DFT results

MoWSe4 [C2/m], sheet, 2 layers | PBE+D3(BJ) | average nearest-neighbour interatomic distance: 2.531 Å | separation of the outermost nuclei along the surface normal: 9.751 Å | average interlayer distance d: 6.391 Å
MoWSi4 [C2/m, No. 12] | DFT-LDA | volume per atom: 13.2 Å^3/atom
InGa3AlPAs4 [Cm] | PET-OMat-S (machine-learned potential) | ΔE_f: -0.35 eV/atom
Mo4SSe4Te3 [Pm] | rVV10 | computed largest gap near E_F: 0.645 eV | computed energy separation between the highest filled and lowest empty states: 0.645 eV